Computed values

HSE06 predicts that interstitial H near the a-HfO2/a-SiO2 interface (0.5 Å into the amorphous SiO2 from interface 2, bonded to 1 O at charge +1, bonded to 1 Si at charge -1) (remark: one site in one model; this method missed its lab check) has a transition level above valence band of amorphous HfO2 (+1/-1) of 4.07 eV, a transition level below conduction band of amorphous HfO2 (+1/-1) of 1.49 eV, a transition level above valence band of amorphous SiO2 (+1/-1) of 4.54 eV and a transition level below conduction band of amorphous SiO2 (+1/-1) of 2.93 eV.
HSE06 gives a-HfO2/a-Al2O3 interface with a nearby oxygen vacancy (1.0 Å into the amorphous Al2O3 from interface 2, at a site bonded to 2 Al + 1 Hf) (remark: one site in one model; a metastable level; this method missed its lab check) a transition level above valence band of amorphous HfO2 (+1/0) of 3.37 eV, a transition level below conduction band of amorphous HfO2 (+1/0) of 2.19 eV, a transition level above valence band of amorphous Al2O3 (+1/0) of 3.16 eV and a transition level below conduction band of amorphous Al2O3 (+1/0) of 2.28 eV.